Simulation summary

Calculations on CoCu (P3m1) with PBEsol yield a magnetic moment of 0.77 μB per atom.
Calculations on Ti2W3Ni intermetallic (C2, monoclinic) (at 6 GPa) with v2-sregTM yield a D(E) averaged from about 0.2 eV below to about 0.2 eV above EF of 0.900 states/eV per atom.